Within r2SCAN, Y6C2O3N (space group C2/m, monoclinic) is found to have a CIE L* of 55, a CIELAB red-green coordinate a* of -3, a CIELAB b* of 1 and a chroma C* of 3.